Calculated properties

CoCrS2Br2, ultrathin sheet by DFT-HSE06 => net moment 0.5 μB per atom